Relaxed structures from a DFT study of interstitial O near the interface of amorphous Al2O3 on amorphous SiO2

They can include metastable forms and reference structures, such as a clean host or a free molecule. Learned potentials proposed many of the starting structures, and made any amorphous part.

A periodic cell (Al52O149Si35), relaxed in r2SCAN:
236
Lattice="11 0 0 0 11 0 0 0 24.3453" pbc="T T T"
Al 2.389 8.41 0.039
Al 5.354 0.995 0.129
Al 2.501 2.906 0.138
O 2.878 6.338 0.195
Si 7.13 7.412 0.245
O 1.049 1.947 0.366
Si 8.901 5.147 0.41
O 4.196 8.696 0.353
O 4.075 2.156 0.504
Al 6 4.811 0.58
O 2.393 10.291 0.594
Al 0.887 0.208 0.757
Al 10.519 2.801 0.845
O 7.652 4.342 1.136
O 9.443 1.528 1.175
O 6.07 6.538 1.175
Al 9.853 7.757 1.232
O 8.094 8.306 1.244
O 9.546 6.033 1.647
Al 3.844 9.998 1.613
O 5.141 0.186 1.735
O 1.868 7.995 1.69
O 2.637 3.698 1.765
Al 2.385 6.312 1.93
O 5.437 4.103 2.071
Al 4.171 2.944 2.178
O 10.917 3.534 2.401
O 0.625 10.853 2.504
Al 8.511 1.26 2.566
O 10.522 8.52 2.605
Al 7.414 9.086 2.831
O 7.499 10.829 2.782
O 1.186 5.532 2.941
Al 5.433 6.771 2.914
O 5.799 8.461 2.943
Al 1.262 9.179 2.88
Al 7.132 4.104 2.997
Al 10.317 5.138 2.992
O 7.087 2.266 3.096
Al 1.517 3.681 3.194
O 3.686 6.433 3.182
O 3.07 9.86 3.182
Al 5.928 0.858 3.256
O 4.418 1.987 3.63
O 8.757 4.378 3.689
Al 0.325 0.865 3.919
O 1.657 1.992 3.895
O 6.361 5.603 3.926
O 9.605 1.351 3.966
O 8.388 8.364 4.082
O 10.177 6.252 4.334
Al 10.202 7.981 4.336
O 2.764 4.068 4.433
O 0.987 8.536 4.518
Al 3.866 10.272 4.688
O 5.55 10.82 4.669
Al 3.027 5.755 4.781
Al 3.159 2.334 4.989
Al 9.409 2.365 5.409
O 10.868 3.322 5.409
Al 9.139 5.178 5.354
O 0.255 10.883 5.449
O 3 0.525 5.6
O 3.564 8.792 5.625
O 4.402 5.711 5.828
Al 6.221 5.93 5.758
Al 7.893 8.199 5.797
O 8.002 6.373 6.007
Al 1.875 8.32 5.981
O 8.377 3.641 6.065
O 1.988 6.579 6.131
O 6.109 7.721 6.144
O 7.985 10.03 6.086
Al 6.517 0.023 6.203
O 9.845 8.336 6.183
Al 9.702 10.408 6.433
Al 1.599 0.142 6.585
O 6.565 1.665 6.572
O 9.499 1.219 6.732
O 3.526 2.957 6.683
O 10.305 5.474 6.744
Al 4.745 8.517 6.894
Al 10.986 3.917 7.029
O 6.092 4.588 7.029
Al 7.106 3.16 7.146
O 5.631 9.983 7.246
Al 4.326 4.553 7.272
O 1.692 9.509 7.36
Al 9.825 6.903 7.637
O 1.263 1.452 7.691
O 1.553 4.229 7.688
Al 1.829 5.945 7.855
Al 2.517 2.796 8.246
O 10.122 10.461 8.18
Al 10.505 1.297 8.324
O 10.129 3.093 8.373
O 3.531 5.882 8.354
O 0.47 6.978 8.481
O 8.747 8.104 8.511
O 4.011 8.778 8.518
O 8.705 5.679 8.757
O 7.356 3.273 8.951
O 4.232 3.61 8.974
Al 2.448 9.394 9.023
Al 5.723 9.637 8.993
Al 8.941 9.689 9.227
Al 8.98 4.03 9.342
O 7.337 10.387 9.338
Al 7.725 6.982 9.407
O 5.118 0.269 9.589
O 6.209 7.918 9.602
Al 5.823 3.668 9.81
O 1.905 2.712 9.931
O 2.454 10.915 9.918
Al 3.69 5.314 10.148
O 10.828 1.004 10.168
O 1.728 5.444 10.187
Al 0.689 6.897 10.277
O 1.892 8.256 10.33
O 5.6 5.304 10.367
Al 6.699 0.71 10.466
Al 1.548 1.228 10.808
O 9.51 9.858 10.842
O 8.312 1.256 10.912
O 9.788 4.125 10.887
Al 4.072 0.008 10.954
O 5.91 2.454 11.101
O 7.746 6.733 11.142
O 10.267 7.246 11.132
Si 9.644 0.404 11.206
O 3.968 6.795 11.214
Al 5.828 6.988 11.212
O 4.108 9.229 11.18
Al 1.474 3.927 11.26
O 3.287 4.116 11.67
Si 2.9 7.943 11.652
O 5.78 0.01 11.888
O 3.067 0.928 12.061
Si 9.033 7.065 12.132
O 0.924 2.314 12.189
O 7.588 4.021 12.231
Si 9.183 4.281 12.385
Si 6.423 3.012 12.594
O 0.826 4.82 12.638
O 1.802 7.227 12.604
O 3.456 9.198 12.572
O 10.163 0.592 12.725
O 6.008 7.792 12.774
O 9.275 5.749 13.036
O 8.584 8.244 13.136
Si 10.764 1.984 13.316
O 5.287 3.912 13.32
Si 3.676 4.024 13.264
O 9.694 3.16 13.4
Si 6.091 0.286 13.459
O 6.845 1.735 13.498
Si 1.552 5.909 13.54
Si 3.238 1.085 13.697
Si 7.084 8.439 13.772
O 3.109 2.673 13.982
O 3.014 5.303 14.016
O 6.915 10.054 14.045
O 4.662 0.506 14.178
O 2.133 0.202 14.461
O 0.635 6.397 14.755
O 0.151 1.738 14.855
O 7.028 7.774 15.246
Si 1.061 0.636 15.598
O 0.241 10.378 16.144
Si 10.959 6.528 16.197
O 9.78 5.442 16.449
O 10.326 8.003 16.428
O 1.83 1.319 16.819
Si 6.852 7.868 16.841
O 5.384 7.306 17.23
O 1.128 6.297 17.277
Si 10.674 9.348 17.253
O 7.069 9.443 17.302
O 8.143 1.207 17.605
O 7.786 6.754 17.556
O 1.711 3.756 17.663
Si 8.823 5.541 17.764
O 3.192 8.342 17.918
O 8.174 4.038 17.973
O 9.431 9.991 18.037
Si 1.868 2.232 18.128
Si 7.951 10.607 18.072
Si 1.852 5.252 18.249
O 3.409 5.705 18.27
Si 4.207 7.128 18.288
O 0.7 8.993 18.436
Si 7.998 2.537 18.596
O 3.298 2.011 18.858
O 9.736 6.087 18.996
Si 2.19 9.002 18.993
O 0.743 1.734 19.21
O 6.512 2.298 19.238
O 2.61 10.517 19.265
O 7.283 10.779 19.552
O 1.103 5.236 19.697
O 4.712 7.277 19.839
Si 3.325 0.79 19.926
O 9.047 2.435 19.854
O 4.827 0.403 20.23
Si 6.329 0.958 20.155
Si 10.665 5.743 20.28
O 2.324 8.111 20.342
Si 0.795 1.402 20.815
O 9.72 4.706 21.074
Si 3.657 7.521 21.056
O 2.381 1.232 21.195
Si 9.574 3.136 21.233
O 10.971 0.104 21.287
O 10.995 6.832 21.392
O 0.068 2.609 21.598
O 6.628 1.34 21.666
O 3.368 6.192 21.914
O 4.296 8.628 22.046
O 9.916 8.971 22.131
O 8.556 2.845 22.449
Si 10.109 10.511 22.543
Si 0.015 7.873 22.613
O 8.68 0.232 22.735
Si 7.715 1.515 22.831
O 1.525 8.364 22.916
O 2.49 4.064 23.243
Si 3.428 5.362 23.298
Si 5.055 9.144 23.342
O 5.13 10.716 23.364
O 6.469 8.358 23.501
O 4.961 4.908 23.596
O 8.008 6.227 23.876
O 10.841 10.509 23.966
O 10.501 7.359 24.058
O 6.88 1.732 24.194
O 10.015 4.171 24.221

A periodic cell (Al52O149Si35, charge +1, net moment 1 μB), relaxed in r2SCAN:
236
Lattice="11 0 0 0 11 0 0 0 24.3453" pbc="T T T"
Al 2.394 8.412 0.027
Al 5.363 1 0.131
Al 2.514 2.916 0.116
O 2.879 6.348 0.172
Si 7.139 7.421 0.228
O 4.199 8.706 0.334
O 1.062 1.959 0.361
Si 8.915 5.16 0.404
O 4.088 2.17 0.497
Al 6.011 4.819 0.569
O 2.385 10.295 0.585
Al 0.883 0.219 0.738
Al 10.534 2.817 0.833
O 7.664 4.35 1.123
O 9.458 1.542 1.162
O 6.084 6.546 1.163
Al 9.856 7.768 1.212
O 8.099 8.319 1.229
O 9.549 6.049 1.645
Al 3.837 10.005 1.595
O 5.134 0.186 1.731
O 2.645 3.723 1.742
O 1.866 7.994 1.676
Al 2.388 6.311 1.906
O 5.446 4.12 2.067
Al 4.176 2.961 2.165
O 10.921 3.552 2.394
Al 8.501 1.269 2.536
O 0.617 10.858 2.486
O 10.514 8.531 2.589
Al 7.412 9.095 2.807
O 7.492 10.837 2.768
Al 5.444 6.774 2.897
O 5.803 8.464 2.943
Al 1.256 9.187 2.853
Al 7.135 4.108 2.983
Al 10.326 5.154 2.986
O 1.202 5.546 2.957
O 7.084 2.273 3.092
Al 5.924 0.86 3.246
Al 1.524 3.684 3.168
O 3.697 6.433 3.152
O 3.063 9.857 3.163
O 4.414 1.989 3.613
O 8.76 4.386 3.678
Al 0.309 0.871 3.893
O 9.588 1.349 3.945
O 1.648 1.992 3.868
O 6.37 5.614 3.928
O 8.38 8.382 4.073
O 10.163 6.266 4.332
Al 10.191 7.996 4.311
O 2.773 4.058 4.406
O 0.968 8.558 4.499
Al 3.021 5.75 4.727
Al 3.856 10.272 4.663
O 5.54 10.824 4.669
Al 3.144 2.323 4.956
Al 9.11 5.184 5.329
Al 9.395 2.356 5.386
O 10.865 3.287 5.411
O 0.224 10.894 5.437
O 2.98 0.518 5.578
O 3.548 8.794 5.609
O 4.383 5.704 5.804
Al 6.201 5.931 5.753
Al 7.863 8.21 5.772
Al 1.861 8.322 5.946
O 8.359 3.636 6.041
O 7.994 6.386 6.03
O 1.971 6.577 6.077
O 6.087 7.725 6.142
O 7.954 10.025 6.109
Al 6.483 0.02 6.211
O 9.83 8.34 6.172
Al 9.677 10.421 6.424
Al 1.578 0.14 6.555
O 6.522 1.654 6.614
O 9.469 1.223 6.73
O 3.488 2.94 6.657
O 10.268 5.455 6.73
Al 4.714 8.515 6.88
Al 10.944 3.897 7.02
O 6.069 4.573 7.022
Al 7.101 3.153 7.131
Al 4.298 4.519 7.218
O 1.669 9.506 7.334
O 5.58 9.991 7.265
Al 9.807 6.928 7.552
O 1.252 1.419 7.703
O 1.511 4.208 7.673
Al 1.799 5.925 7.764
Al 2.479 2.776 8.229
O 10.104 10.469 8.178
Al 10.491 1.291 8.324
O 3.486 5.817 8.316
O 10.109 3.079 8.381
O 0.449 6.967 8.411
O 8.772 8.11 8.514
O 3.971 8.736 8.523
O 8.699 5.668 8.805
O 7.35 3.25 8.938
O 4.179 3.541 8.949
Al 2.399 9.38 8.992
Al 5.677 9.583 8.992
Al 8.933 9.7 9.227
Al 8.967 4.01 9.355
Al 7.769 7.004 9.401
O 7.298 10.318 9.367
O 6.171 7.828 9.541
Al 5.782 3.542 9.75
O 5.052 0.063 9.786
O 1.875 2.706 9.932
O 2.418 10.825 10.006
Al 3.603 5.212 10.08
O 10.82 1.004 10.185
O 1.672 5.423 10.175
Al 0.628 6.861 10.184
O 5.548 5.171 10.317
O 1.845 8.199 10.28
Al 6.666 0.59 10.554
Al 1.565 1.221 10.823
O 9.507 9.846 10.849
O 8.282 1.206 10.927
O 9.842 4.134 10.887
O 3.936 6.793 11.048
Al 5.745 6.786 10.992
O 5.887 2.373 11.088
O 10.258 7.234 11.135
Al 3.994 10.771 11.145
Si 9.643 0.397 11.213
O 7.69 6.856 11.175
Al 1.399 3.935 11.265
Si 2.883 7.927 11.568
O 3.235 4.118 11.658
O 3.743 9.212 11.847
O 5.875 10.883 12.033
O 3.09 0.926 12.116
O 7.599 4.01 12.109
Si 9.029 7.084 12.139
O 0.92 2.337 12.208
Si 9.183 4.283 12.366
Si 6.413 3.038 12.53
O 0.83 4.926 12.629
O 10.153 0.601 12.737
O 1.954 7.345 12.732
O 5.943 6.906 12.928
O 9.204 5.758 13.029
O 6.078 8.234 13.045
Si 3.674 4.036 13.239
O 5.293 3.979 13.221
O 8.657 8.294 13.18
Si 10.758 1.994 13.328
O 9.685 3.178 13.399
O 6.836 1.828 13.518
Si 6.15 0.36 13.553
Si 1.586 5.97 13.564
Si 3.271 1.095 13.746
O 3.174 2.688 14.005
O 3.034 5.311 14.013
Si 7.409 8.697 14.102
O 4.696 0.491 14.239
O 7.121 10.268 14.266
O 2.159 0.22 14.504
O 0.645 6.434 14.772
O 0.165 1.761 14.86
O 7.269 7.875 15.437
Si 1.066 0.662 15.624
O 0.212 10.418 16.149
Si 10.97 6.556 16.224
O 10.339 8.038 16.447
O 9.761 5.499 16.463
O 1.837 1.331 16.845
Si 6.919 7.899 17.038
O 5.43 7.312 17.22
O 1.135 6.301 17.298
Si 10.696 9.38 17.279
O 7.071 9.47 17.485
O 8.181 1.221 17.68
O 1.714 3.762 17.668
O 7.818 6.767 17.735
Si 8.87 5.541 17.829
O 3.227 8.334 17.887
O 8.215 4.045 18.006
O 9.46 9.997 18.095
Si 1.878 2.245 18.157
O 3.444 5.699 18.227
Si 7.998 10.645 18.202
Si 1.884 5.253 18.256
Si 4.233 7.122 18.273
O 0.751 9.025 18.424
Si 8.03 2.56 18.66
O 3.309 2.035 18.889
O 9.827 6.046 19.03
Si 2.244 9.014 18.972
O 0.752 1.741 19.231
O 2.688 10.524 19.223
O 6.537 2.336 19.281
O 1.188 5.234 19.729
O 7.355 10.847 19.684
O 4.742 7.271 19.819
Si 3.355 0.795 19.936
O 9.072 2.464 19.917
Si 6.351 1.018 20.23
O 4.861 0.433 20.256
Si 10.748 5.726 20.322
O 2.364 8.122 20.317
Si 0.805 1.377 20.83
Si 3.689 7.53 21.041
O 9.809 4.705 21.141
O 2.389 1.183 21.203
O 10.95 0.087 21.26
Si 9.623 3.139 21.3
O 0.057 6.853 21.393
O 0.106 2.578 21.649
O 6.605 1.448 21.736
O 3.392 6.206 21.9
O 4.326 8.645 22.019
O 9.906 8.961 22.137
O 8.603 2.848 22.516
Si 10.09 10.508 22.527
Si 0.037 7.892 22.612
O 8.656 0.226 22.709
Si 7.731 1.532 22.879
O 1.541 8.406 22.898
O 2.505 4.071 23.219
Si 3.441 5.37 23.28
Si 5.067 9.157 23.328
O 5.144 10.729 23.357
O 6.477 8.367 23.488
O 4.971 4.917 23.587
O 8.028 6.241 23.866
O 10.829 10.532 23.946
O 10.538 7.363 24.057
O 10.045 4.199 24.223
O 6.911 1.716 24.256

A periodic cell (Al52O149Si35, charge -1, net moment 1 μB), relaxed in r2SCAN:
236
Lattice="11 0 0 0 11 0 0 0 24.3453" pbc="T T T"
Al 2.462 8.44 0.106
Al 5.353 0.948 0.177
Al 2.553 2.924 0.168
O 2.918 6.269 0.216
Si 7.203 7.395 0.216
O 4.285 8.584 0.321
O 1.136 1.93 0.441
Si 8.972 5.129 0.419
O 4.105 2.152 0.553
Al 6.053 4.795 0.558
O 2.582 10.214 0.736
Al 1.103 0.172 0.828
Al 10.582 2.777 0.874
O 7.705 4.33 1.119
O 9.439 1.562 1.168
O 6.146 6.523 1.153
O 8.144 8.305 1.228
Al 9.908 7.75 1.278
O 9.605 6.018 1.66
O 1.916 7.935 1.723
O 5.186 0.152 1.772
O 2.671 3.754 1.785
Al 4.128 9.729 1.809
Al 2.417 6.239 1.941
O 5.479 4.103 2.05
Al 4.198 2.97 2.21
O 10.962 3.546 2.415
O 0.736 10.814 2.548
Al 8.53 1.276 2.567
O 10.581 8.519 2.644
O 5.703 8.557 2.695
Al 7.403 9.113 2.77
O 7.532 10.841 2.779
Al 5.442 6.795 2.872
Al 1.368 9.131 2.947
Al 7.16 4.107 2.98
Al 10.346 5.135 3.038
O 1.226 5.532 3.039
O 7.107 2.272 3.108
Al 1.544 3.67 3.242
O 3.721 6.42 3.18
Al 5.933 0.866 3.278
O 3.17 9.712 3.304
O 4.455 2.004 3.647
O 8.774 4.381 3.687
Al 0.361 0.829 3.937
O 9.651 1.356 3.943
O 1.683 1.977 3.913
O 6.393 5.636 3.865
O 8.353 8.354 4.013
O 2.818 4.049 4.443
O 10.152 6.268 4.355
Al 10.219 7.998 4.36
O 1.025 8.499 4.581
O 5.558 10.779 4.64
Al 2.992 5.758 4.798
Al 3.917 10.133 4.856
Al 3.188 2.291 4.998
Al 9.438 2.366 5.39
O 10.889 3.341 5.391
Al 9.104 5.192 5.367
O 0.248 10.867 5.462
O 3.01 0.471 5.619
Al 6.202 5.964 5.683
Al 7.852 8.217 5.725
O 4.391 5.745 5.822
O 6.065 7.789 5.778
O 3.587 8.676 5.812
O 8.372 3.621 6.031
O 7.971 6.396 6.029
Al 1.889 8.263 6.072
O 7.952 10.032 6.084
O 1.948 6.513 6.189
O 9.798 8.376 6.156
Al 6.474 10.995 6.188
O 6.54 1.64 6.543
Al 9.672 10.39 6.455
Al 1.593 0.116 6.597
O 9.51 1.219 6.71
O 3.53 2.931 6.674
O 10.246 5.46 6.761
O 6.085 4.575 6.927
Al 10.992 3.929 7.017
Al 7.078 3.145 7.092
Al 4.891 8.284 7.06
Al 4.333 4.543 7.238
O 5.497 9.999 7.174
O 1.606 9.501 7.397
O 1.262 1.435 7.704
O 1.558 4.208 7.68
Al 9.757 6.872 7.676
Al 1.832 5.913 7.96
Al 2.526 2.786 8.245
O 10.025 10.488 8.22
Al 10.486 1.307 8.325
O 10.108 3.106 8.346
O 3.583 5.879 8.329
O 0.412 6.952 8.475
O 6.079 7.791 8.504
O 8.758 8.074 8.568
O 3.916 8.852 8.63
O 8.573 5.673 8.728
O 7.308 3.263 8.891
O 4.242 3.582 8.933
Al 5.591 9.64 8.899
Al 2.347 9.428 9.058
Al 7.468 6.982 9.195
Al 8.91 4.033 9.273
Al 8.908 9.64 9.291
O 7.224 10.148 9.472
O 5.023 0.148 9.708
Al 5.795 3.572 9.805
O 1.929 2.767 9.939
O 2.377 10.9 10.014
Al 3.73 5.374 10.123
O 1.756 5.495 10.065
O 10.841 1.078 10.17
Al 0.609 6.888 10.261
O 1.831 8.219 10.332
O 5.589 5.205 10.429
Al 6.635 0.548 10.515
O 8.274 1.196 10.752
Al 1.575 1.3 10.839
O 9.671 4.154 10.832
O 9.564 9.899 10.867
O 5.947 2.302 11.036
O 7.464 6.984 11.002
O 10.139 7.278 11.041
O 4.025 6.919 11.119
Al 3.985 10.856 11.117
Si 9.645 0.463 11.164
Al 1.535 4.012 11.256
Si 2.909 8.011 11.619
O 3.293 4.269 11.684
Al 5.723 6.495 11.809
O 3.607 9.373 11.915
Si 8.846 7.195 11.975
O 5.779 10.849 11.963
O 3.104 1.083 12.059
O 0.913 2.452 12.193
O 7.516 3.956 12.218
Si 9.092 4.352 12.32
O 0.755 5.122 12.412
Si 6.492 2.788 12.531
O 10.087 0.763 12.69
O 1.953 7.421 12.765
O 8.998 5.857 12.873
O 5.949 7.801 12.973
O 8.496 8.355 13.047
O 5.069 5.458 13.195
Si 10.738 2.12 13.301
O 5.249 3.36 13.347
Si 3.802 4.248 13.293
O 7.055 1.542 13.395
O 9.734 3.362 13.404
Si 6.083 0.229 13.509
Si 1.482 6.035 13.514
Si 3.264 1.314 13.691
Si 7.085 8.451 13.88
O 3.038 2.877 13.988
O 2.802 5.314 14.105
O 4.686 0.685 14.173
O 6.809 10.022 14.254
O 2.173 0.373 14.443
O 0.438 6.466 14.663
O 0.101 1.802 14.84
O 7.238 7.747 15.333
Si 1.062 0.723 15.559
O 0.288 10.411 16.078
Si 10.896 6.588 16.159
O 9.714 5.522 16.484
O 10.302 8.07 16.451
O 1.761 1.37 16.844
Si 6.911 7.909 16.898
O 1.115 6.322 17.18
O 5.405 7.391 17.195
Si 10.716 9.425 17.224
O 7.121 9.491 17.333
O 8.152 1.282 17.64
O 1.704 3.802 17.674
O 7.766 6.807 17.722
Si 8.825 5.602 17.842
O 3.224 8.414 17.922
O 9.493 10.105 18.015
Si 1.865 2.282 18.143
O 8.189 4.096 18.056
Si 7.995 10.67 18.082
Si 1.856 5.319 18.187
O 3.413 5.768 18.167
Si 4.225 7.178 18.248
O 0.74 9.059 18.411
Si 8.026 2.589 18.66
O 3.314 2.045 18.838
O 9.777 6.137 19.046
Si 2.218 9.056 19.005
O 0.768 1.81 19.266
O 6.556 2.343 19.329
O 2.632 10.566 19.31
O 7.327 10.809 19.564
O 1.162 5.348 19.666
O 4.716 7.257 19.808
Si 3.36 0.85 19.935
O 9.092 2.469 19.901
O 4.862 0.462 20.243
Si 6.38 0.972 20.201
Si 10.73 5.794 20.31
O 2.354 8.145 20.343
Si 0.844 1.445 20.861
Si 3.686 7.525 21.045
O 9.817 4.726 21.104
O 2.44 1.315 21.212
O 0.074 0.11 21.318
Si 9.603 3.166 21.289
O 0.049 6.873 21.435
O 6.714 1.259 21.719
O 0.075 2.6 21.685
O 3.396 6.204 21.92
O 4.38 8.627 22
O 10.001 9.02 22.217
O 8.533 2.904 22.472
Si 10.237 10.56 22.615
Si 0.095 7.902 22.671
O 8.83 0.318 22.827
Si 7.769 1.529 22.896
O 1.614 8.371 22.965
O 2.561 4.032 23.226
Si 3.477 5.35 23.296
Si 5.115 9.107 23.328
O 5.181 10.678 23.389
O 6.547 8.335 23.462
O 5.022 4.91 23.566
O 8.101 6.216 23.867
O 0.029 10.554 24.004
O 10.577 7.376 24.106
O 6.879 1.714 24.227
O 10.093 4.153 24.235

A periodic cell (Al52O149Si35, net moment 2 μB), relaxed in r2SCAN:
236
Lattice="11 0 0 0 11 0 0 0 24.3453" pbc="T T T"
Al 2.443 8.37 0.096
Al 5.345 0.927 0.164
Al 2.53 2.888 0.165
O 2.89 6.25 0.202
Si 7.187 7.368 0.214
O 4.266 8.559 0.327
Si 8.963 5.104 0.417
O 1.116 1.893 0.455
Al 6.038 4.758 0.537
O 4.082 2.117 0.552
O 2.544 10.171 0.739
Al 1.069 0.133 0.828
Al 10.563 2.742 0.876
O 7.693 4.308 1.122
O 6.12 6.489 1.134
O 9.428 1.526 1.197
O 8.128 8.264 1.243
Al 9.898 7.725 1.267
O 9.605 5.99 1.661
O 1.885 7.885 1.721
O 5.171 0.124 1.767
O 2.648 3.72 1.795
Al 4.072 9.732 1.776
Al 2.395 6.19 1.93
O 5.465 4.063 2.035
Al 4.182 2.933 2.201
O 10.943 3.515 2.424
Al 8.517 1.236 2.591
O 0.716 10.769 2.557
O 5.708 8.504 2.734
O 10.56 8.477 2.652
Al 5.416 6.754 2.839
Al 7.394 9.07 2.784
O 7.514 10.805 2.803
Al 1.349 9.084 2.938
Al 7.138 4.079 2.96
Al 10.345 5.108 3.034
O 7.099 2.244 3.126
O 1.217 5.495 3.07
O 3.699 6.371 3.162
Al 5.919 0.828 3.275
Al 1.523 3.616 3.257
O 3.154 9.669 3.298
O 4.436 1.967 3.644
O 8.755 4.385 3.686
O 6.38 5.612 3.841
O 1.652 1.93 3.948
Al 0.346 0.766 3.953
O 9.642 1.316 3.971
O 8.352 8.342 4.049
O 10.142 6.239 4.368
Al 10.203 7.982 4.373
O 2.783 3.996 4.466
O 1.01 8.47 4.589
O 5.541 10.747 4.654
Al 2.95 5.716 4.775
Al 3.9 10.09 4.843
Al 3.183 2.247 5.005
Al 9.438 2.33 5.411
O 10.846 3.373 5.383
Al 9.101 5.15 5.386
O 0.237 10.819 5.494
O 3.003 0.421 5.631
Al 6.189 5.926 5.652
O 4.379 5.691 5.757
Al 7.857 8.173 5.763
O 3.577 8.649 5.838
O 6.065 7.744 5.887
O 8.357 3.58 6.03
O 7.95 6.349 5.991
Al 1.874 8.224 6.079
O 7.933 9.994 6.128
O 1.927 6.484 6.204
O 9.794 8.347 6.19
Al 6.458 10.963 6.189
Al 9.665 10.349 6.49
Al 1.594 0.065 6.62
O 6.528 1.601 6.574
O 9.513 1.189 6.733
O 3.57 2.881 6.685
O 10.223 5.459 6.791
O 6.079 4.559 6.915
Al 0.009 3.939 7.014
Al 7.057 3.121 7.088
Al 4.848 8.243 7.101
Al 4.327 4.545 7.2
O 5.481 9.961 7.2
O 1.609 9.446 7.44
O 1.601 4.195 7.623
O 1.263 1.412 7.692
Al 9.773 6.855 7.765
Al 1.855 5.898 8.008
Al 2.53 2.762 8.21
Al 10.497 1.296 8.329
O 10.129 3.107 8.345
O 3.657 5.975 8.251
O 10.032 10.462 8.252
O 0.398 6.875 8.588
O 6.032 7.82 8.595
O 8.69 8.071 8.575
O 8.555 5.665 8.749
O 3.909 8.873 8.676
O 7.309 3.252 8.881
O 4.248 3.673 8.938
Al 5.598 9.693 8.931
Al 2.276 9.364 9.138
Al 8.912 4.016 9.269
Al 7.447 6.948 9.256
Al 8.907 9.631 9.334
O 7.227 10.185 9.486
O 5.027 0.221 9.684
Al 5.814 3.599 9.799
O 1.97 2.734 9.904
O 1.887 5.421 9.909
Al 3.798 5.383 10.047
O 2.351 10.876 10.022
O 10.85 1.104 10.171
O 5.653 5.249 10.405
Al 0.622 6.717 10.436
O 1.831 8.129 10.42
Al 6.648 0.607 10.513
O 8.282 1.267 10.744
Al 1.573 1.308 10.84
O 9.656 4.187 10.834
O 9.537 9.959 10.91
O 7.447 7.015 11.039
O 10.098 7.357 10.996
O 5.95 2.353 11.051
O 4.031 6.884 11.142
Al 3.993 10.901 11.091
Si 9.643 0.525 11.173
Al 1.619 4.036 11.168
O 3.336 4.244 11.654
Si 2.97 8.02 11.662
O 3.721 9.373 11.809
Al 5.723 6.49 11.855
O 5.792 10.9 11.945
Si 8.846 7.253 11.978
O 3.063 1.069 12.06
O 0.855 5.514 12.07
O 0.934 2.589 12.164
O 7.516 3.988 12.273
Si 9.079 4.402 12.324
Si 6.489 2.814 12.558
O 10.119 0.872 12.678
O 9.023 5.908 12.859
O 2.119 7.585 12.956
O 5.943 7.801 13.006
O 8.488 8.396 13.059
O 5.017 5.46 13.224
Si 10.784 2.216 13.3
Si 3.776 4.225 13.278
O 7.056 1.562 13.406
O 5.25 3.383 13.38
O 9.818 3.488 13.412
Si 6.086 0.243 13.504
Si 1.49 6.164 13.457
Si 3.249 1.288 13.699
Si 7.082 8.467 13.903
O 3.041 2.853 13.981
O 2.671 5.238 14.014
O 4.678 0.675 14.156
O 6.8 10.038 14.253
O 2.157 0.353 14.444
O 0.363 6.439 14.566
O 0.151 1.866 14.824
O 7.243 7.756 15.344
Si 1.046 0.732 15.559
O 0.225 10.442 16.05
Si 10.867 6.573 16.096
O 9.676 5.525 16.437
O 10.314 8.068 16.391
O 1.755 1.344 16.852
Si 6.896 7.904 16.91
O 1.109 6.277 17.078
O 5.392 7.377 17.184
Si 10.7 9.418 17.192
O 7.092 9.485 17.342
O 8.15 1.262 17.632
O 1.678 3.779 17.661
O 7.752 6.796 17.72
Si 8.81 5.587 17.815
O 3.217 8.406 17.915
O 8.185 4.077 18.03
O 9.473 10.064 18.004
Si 1.85 2.266 18.15
Si 1.839 5.309 18.133
O 3.396 5.755 18.11
Si 7.985 10.655 18.084
Si 4.207 7.161 18.231
O 0.74 9.051 18.364
Si 8.018 2.574 18.647
O 3.299 2.039 18.844
O 9.775 6.118 19.008
Si 2.206 9.049 18.991
O 0.753 1.792 19.272
O 6.545 2.33 19.313
O 2.612 10.559 19.306
O 1.16 5.379 19.617
O 7.327 10.802 19.57
O 4.685 7.219 19.797
Si 3.349 0.837 19.934
O 9.079 2.457 19.891
O 4.852 0.443 20.229
Si 6.367 0.963 20.19
Si 10.725 5.79 20.276
O 2.335 8.14 20.333
Si 0.833 1.423 20.866
Si 3.657 7.498 21.032
O 9.832 4.711 21.076
O 2.431 1.299 21.216
O 0.074 0.083 21.332
Si 9.594 3.156 21.274
O 0.026 6.872 21.406
O 6.686 1.259 21.713
O 0.054 2.572 21.691
O 3.357 6.175 21.908
O 4.361 8.582 22.006
O 9.966 9.003 22.22
O 8.512 2.91 22.457
Si 10.212 10.542 22.614
Si 0.066 7.883 22.654
O 8.816 0.326 22.818
Si 7.75 1.533 22.878
O 1.585 8.35 22.962
O 2.527 4.005 23.234
Si 3.448 5.321 23.279
Si 5.097 9.077 23.325
O 5.157 10.649 23.39
O 6.535 8.318 23.469
O 4.991 4.877 23.558
O 8.088 6.187 23.869
O 10.982 10.52 24.02
O 10.552 7.342 24.091
O 6.864 1.71 24.218
O 10.08 4.119 24.244
